Simulation summary

Task: estimate the r2SCAN result for TbCrB₄ [Pbam].
Answer: elastic constant (C11) 516 GPa, elastic constant (C12) 62.1 GPa, elastic constant (C13) 73.6 GPa, elastic constant (C22) 513 GPa, elastic constant (C23) 79.0 GPa and elastic constant (C33) 397 GPa